orthorhombic NaCdSb in Pnma, neutral cadmium antisite on the sodium site, 24-atom supercell, elemental reference states
functional: r²SCAN+SOC
remark: doubtful: it includes the strain energy of another functional's geometry
formation enthalpy: 1.76 eV

monoclinic ordered Hf₀.₅Zr₀.₅O₂ in C2/m, neutral vacancy on the hafnium sublattice, 36-atom supercell, elemental reference states
functional: GGA-PBEsol
formation enthalpy: 18.29 eV

SnSi11 in P-4m2, neutral Sn-on-Si antisite (site 1 of 6), 24-atom cell, Sn-rich
functional: GGA-PBEsol
formation enthalpy: 0.55 eV

alpha-quartz BeF₂, neutral vacancy on the beryllium sublattice, 27-atom supercell, Be-rich conditions
functional: r²SCAN+rVV10
formation enthalpy: 12.86 eV

tetragonal Si₃C in P4̄m2, neutral vacancy on the carbon sublattice, 32-atom supercell, C-rich conditions
functional: GGA-PBE
formation enthalpy: 1.12 eV

rhombohedral BiScAl₂O₆ in R3, neutral lithium interstitial defect, 40-atom supercell, elemental reference states
functional: rSCAN
remark: doubtful: it includes the strain energy of another functional's geometry
formation enthalpy: 2.28 eV

orthorhombic ordered AlP₀.₇₅Sb₀.₂₅ in Amm2, neutral antimony antisite on the aluminum site (next to 2 P and 2 Sb), 32-atom supercell, elemental reference states
functional: LAK
remark: doubtful: it includes the strain energy of another functional's geometry
formation enthalpy: 3.40 eV

orthorhombic ordered AlAs₀.₅Sb₀.₅ in C222, neutral vacancy on the aluminum sublattice (site 1 of 2), 24-atom supercell, elemental reference states
functional: GGA-PBE
remark: doubtful: it includes the strain energy of another functional's geometry
formation enthalpy: 2.69 eV

trigonal Mg₂ZnO₃ in P3̄m1, neutral vacancy on the magnesium sublattice (site 1 of 3), 48-atom supercell, elemental reference states
functional: GGA-PBEsol
formation enthalpy: 8.31 eV

TaNb6P7 in P-6m2, neutral P vacancy (site 1 of 4), 42-atom cell, from the pure elements
functional: SevenNet-0 (machine-learned potential)
formation enthalpy: 2.83 eV

wurtzite ZnO in P6₃mc, neutral lithium interstitial defect, 36-atom supercell, Zn-rich conditions
functional: revPBE
remark: doubtful: it includes the strain energy of another functional's geometry
formation enthalpy: 0.15 eV

AlIn3P4 in P-43m, neutral In-on-Al antisite, 32-atom cell, from the pure elements
functional: r²SCAN
formation enthalpy: 0.71 eV

Bi₂Sb₂SeS₃Te₂, neutral vacancy on the tellurium sublattice (next to 2 Bi and 4 Sb) in a sheet, 20-atom supercell, elemental reference states
functional: SevenNet-0 (machine-learned potential)
formation enthalpy: 0.88 eV

hexagonal-diamond Ge in P6₃/mmc, neutral monovacancy, 36-atom supercell, elemental reference states
functional: Tersoff (force field)
formation enthalpy: 3.60 eV
experiment: Ge (diamond cubic, Fd-3m): vacancy formation energy 2 eV (approximate, charged vacancies, quenching)

cubic ordered Ge₀.₁₂₅Sn₀.₈₇₅ in P4̄3m, neutral vacancy on the tin sublattice (next to 4 Sn), 32-atom supercell, Sn-rich conditions
functional: PBE+D3(BJ)
remark: doubtful
formation enthalpy: 1.48 eV

MnS in R-3m, neutral S vacancy, 28-atom cell, Mn-rich
functional: PW91
remark: doubtful: it includes the strain energy of another functional's geometry
formation enthalpy: 1.67 eV

trigonal HfZrS₃Te in P3m1, neutral vacancy on the zirconium sublattice, 24-atom supercell, elemental reference states
functional: optB88-vdW
remark: doubtful: it includes the strain energy of another functional's geometry
formation enthalpy: 4.69 eV

monoclinic ZrSnTe₄ in P2/m, neutral tellurium antisite on the tin site, 24-atom supercell, elemental reference states
functional: PBE+D3(BJ)
formation enthalpy: 0.55 eV

monoclinic InGaAl₂N₄ in Pm, neutral vacancy on the nitrogen sublattice (next to 3 Al and 1 Ga), 32-atom supercell, elemental reference states
functional: LAK
remark: doubtful: it includes the strain energy of another functional's geometry
formation enthalpy: 6.08 eV

rhombohedral Hf₂Zr₂C₃N in R3̄m, neutral nitrogen antisite on the carbon site (next to 3 Hf and 3 Zr), 32-atom supercell, elemental reference states
functional: GGA-PBEsol
formation enthalpy: -2.08 eV

Mg5ZnO6 in Cm, neutral O vacancy (site 5 of 6), 36-atom cell, from the pure elements
functional: GGA-PBEsol
formation enthalpy: 6.31 eV

rock salt ZrN in Fm3̄m, neutral vacancy on the zirconium sublattice, 32-atom supercell, N-rich conditions
functional: PBEsol+D3(BJ)-ATM
remark: doubtful
formation enthalpy: 0.10 eV

monoclinic ordered Ge₀.₅Si₂.₅N₄ in Pm, neutral vacancy on the nitrogen sublattice (site 2 of 8), 28-atom supercell, elemental reference states
functional: GGA-PBE
formation enthalpy: 4.98 eV

orthorhombic InGaAsSb in Pmm2, neutral antimony antisite on the arsenic site, 32-atom supercell, elemental reference states
functional: GGA-PBEsol
formation enthalpy: 0.24 eV

monoclinic MnZnS₂ in Cm, neutral vacancy on the zinc sublattice, 32-atom supercell, elemental reference states
functional: GGA-PBE
formation enthalpy: 2.73 eV

calcite-type FeBO₃ in R3̄c, neutral oxygen self-interstitial, 40-atom supercell, elemental reference states
functional: GGA-PBE
remark: doubtful: it includes the strain energy of another functional's geometry
formation enthalpy: 3.19 eV

orthorhombic ordered In₀.₅Ga₀.₅S in Pmn2₁, neutral vacancy on the indium sublattice, 32-atom supercell, elemental reference states
functional: r²SCAN
remark: doubtful: it includes the strain energy of another functional's geometry
formation enthalpy: 3.53 eV

trigonal WMoSe₃Te in P3m1, neutral vacancy on the tellurium sublattice, 24-atom supercell, elemental reference states
functional: rev-vdW-DF2
formation enthalpy: 2.04 eV

rhombohedral MgZn₅O₆ in R3, neutral vacancy on the zinc sublattice (site 1 of 3), 24-atom supercell, elemental reference states
functional: MACE-MPA-0 (machine-learned potential)
formation enthalpy: 4.79 eV

W₂MoS₆, neutral vacancy on the sulfur sublattice (next to 2 Mo and 1 W) in a sheet, 27-atom supercell, elemental reference states
functional: GGA-PBE
formation enthalpy: 2.78 eV

cubic Ti₆AlTlN₂ in Fm3̄m, neutral vacancy on the thallium sublattice, 40-atom supercell, elemental reference states
functional: optB86b-vdW
remark: doubtful: it includes the strain energy of another functional's geometry
formation enthalpy: 2.18 eV

rhombohedral ordered In₀.₅Al₁.₅O₃ in R3, neutral vacancy on the oxygen sublattice (4-fold site), 40-atom supercell, elemental reference states
functional: GGA-PBEsol
remark: doubtful: it includes the strain energy of another functional's geometry
formation enthalpy: 4.83 eV